DFT results

* baddeleyite-type hafnium dioxide, complex formed by a La-on-Hf substitution and a C-on-O substitution, on the O site with 3 Hf neighbours at a mean 2.08 Å, net spin 1 μB at charge +2 and 2 μB at charge +1, in a metastable form at charge +2: HISS (remark: it has rearranged away from the named sites; one charge is never the lowest (negative U); such barriers missed their lab check, and real ones can be far lower) classical capture barrier from the configuration-coordinate curves (electron capture at charge +2) 0.78 eV, Marcus capture barrier (electron capture at charge +2) 0.81 eV
* wurtzite AlN (P63mc), Ta on Al's site, net spin 1 μB at charge +1 and 2 μB at charge 0: DD-r²SCAN (remark: the carrier changes its orbital on the way; such barriers missed their lab check, and real ones can be far lower) classical capture barrier from the configuration-coordinate curves (electron capture at charge +1) 0.68 eV, Marcus capture barrier (electron capture at charge +1) 0.54 eV